{"formula": "Hf₂InC MAX phase", "case": "P = 8 GPa", "xc": "WC", "density of states within about 0.2 eV of the Fermi level [states/eV per atom]": 0.245}
{"formula": "V₅Mo", "sg": "C2/m", "xc": "DFT (PBEsol)", "density of states within about 0.2 eV of the Fermi level [states/eV per atom]": 1.425}
{"formula": "FeCuAl", "sg": "P4/nmm", "xc": "hybrid DFT (HSE06)", "density of states within about 0.2 eV of the Fermi level [states/eV per atom]": 0.255, "spin polarisation near the Fermi level [%]": -18.08, "largest spin moment on one atom [μB]": 2.946}
{"formula": "ScMo₅", "sg": "C2/m", "case": "-1.5% isotropic strain within the (001) plane", "xc": "HSEsol", "density of states within about 0.2 eV of the Fermi level [states/eV per atom]": 0.534, "energy relative to the unstrained cell [meV/atom]": 9.813, "mean in-plane stress, positive in tension [GPa]": -6.917}
{"formula": "Ti₆In₂N", "sg": "P4/mmm", "xc": "hybrid DFT (HSE06)", "density of states within about 0.2 eV of the Fermi level [states/eV per atom]": 0.786}
{"formula": "IrB", "sg": "Cmcm", "xc": "r²SCAN-L", "density of states within about 0.2 eV of the Fermi level [states/eV per atom]": 0.195, "mean Fermi velocity [10⁵ m/s]": 5.748}
{"formula": "Y₂Cu₂Te", "sg": "P6̄m2", "xc": "DFT-LDA", "density of states within about 0.2 eV of the Fermi level [states/eV per atom]": 0.611}
{"formula": "Zr₂Si₃", "sg": "Fdd2", "xc": "DFT (PBEsol)", "density of states within about 0.2 eV of the Fermi level [states/eV per atom]": 0.512, "shear modulus (Hill average) [GPa]": 63.59, "Young's modulus (Hill average) [GPa]": 166.0, "Poisson's ratio (Hill average)": 0.305, "longitudinal speed of sound in a polycrystal [km/s]": 6.434, "transverse speed of sound in a polycrystal [km/s]": 3.408}
{"formula": "CaScZn₄", "sg": "F4̄3m", "xc": "DFT (r2SCAN)", "density of states within about 0.2 eV of the Fermi level [states/eV per atom]": 0.457, "Drude plasma energy (mean over directions) [eV]": 4.938, "resistivity times mean free path, ρλ (mean over directions) [10⁻¹⁶ Ω m²]": 12.49}
{"formula": "MnFe₅", "sg": "F4̄3m", "case": "P = 5 GPa", "xc": "OFR2", "density of states within about 0.2 eV of the Fermi level [states/eV per atom]": 0.638, "spin polarisation near the Fermi level [%]": 13.92, "largest spin moment on one atom [μB]": 3.447}
{"formula": "MgNb2Ni3", "sg": "P4/mmm", "case": "+0.8% biaxial strain in the (001) plane", "xc": "HSEsol", "density of states within about 0.2 eV of the Fermi level [states/eV per atom]": 0.481, "energy relative to the unstrained cell [meV/atom]": 1.550, "mean in-plane stress, positive in tension [GPa]": 2.212}
{"formula": "IrSn₂", "sg": "P4₂/mnm", "xc": "hybrid DFT (HSE06)", "density of states within about 0.2 eV of the Fermi level [states/eV per atom]": 0.209, "energy relative to the Fm-3m structure [meV/atom]": 81.60}
{"formula": "VMoAs₂", "sg": "P3̄m1", "case": "lattice fixed to that of VMoP₂", "xc": "optB88-vdW", "density of states within about 0.2 eV of the Fermi level [states/eV per atom]": 0.536, "mean Fermi velocity [10⁵ m/s]": 3.498}
{"formula": "TiNi₂Si₂", "sg": "I4/mmm", "case": "P = 10 GPa", "xc": "DFT (PBEsol)", "density of states within about 0.2 eV of the Fermi level [states/eV per atom]": 0.724}
{"formula": "IrCuGa₄", "sg": "I422", "xc": "DFT-LDA", "density of states within about 0.2 eV of the Fermi level [states/eV per atom]": 0.431}
{"formula": "Ta₈Cd", "sg": "I4/mmm", "xc": "AM05", "density of states within about 0.2 eV of the Fermi level [states/eV per atom]": 0.893}
{"formula": "TiIrCu", "sg": "Cmcm", "case": "at 2.5 GPa", "xc": "v2-sregTM", "density of states within about 0.2 eV of the Fermi level [states/eV per atom]": 0.359}
{"formula": "CaHfP", "sg": "P4/nmm", "xc": "OFR2", "density of states within about 0.2 eV of the Fermi level [states/eV per atom]": 0.311}
{"formula": "MgHf₃N₄", "sg": "Pm3̄m", "xc": "BEEF-vdW", "density of states within about 0.2 eV of the Fermi level [states/eV per atom]": 0.152, "shear modulus (Hill average) [GPa]": 179.2, "Young's modulus (Hill average) [GPa]": 431.9, "elastic constant C11 [GPa]": 520.4, "elastic constant C12 [GPa]": 106.3, "elastic constant C44 [GPa]": 162.7}
{"formula": "PdAuAgIn", "sg": "I4̄m2", "case": "-1.2% isotropic strain within the (100) plane", "xc": "DFT (r2SCAN)", "density of states within about 0.2 eV of the Fermi level [states/eV per atom]": 0.345, "mean Fermi velocity [10⁵ m/s]": 10.49, "energy relative to the unstrained cell [meV/atom]": 1.441, "mean in-plane stress, positive in tension [GPa]": -1.242}
{"formula": "ScTiFe₄", "sg": "F4̄3m", "xc": "HSE12s", "remark": "doubtful", "density of states within about 0.2 eV of the Fermi level [states/eV per atom]": 0.223, "spin polarisation near the Fermi level [%]": 1.09, "largest spin moment on one atom [μB]": 2.886}
{"formula": "Ir₂Mg₃", "sg": "P3̄m1", "xc": "optB88-vdW", "density of states within about 0.2 eV of the Fermi level [states/eV per atom]": 0.960}
{"formula": "Ir₄NiSi₂", "sg": "R3̄m", "xc": "rMGGAC", "density of states within about 0.2 eV of the Fermi level [states/eV per atom]": 0.522}
{"formula": "Cd₃STe₂", "sg": "P3̄m1", "xc": "DFT (r2SCAN)", "density of states within about 0.2 eV of the Fermi level [states/eV per atom]": 0.233}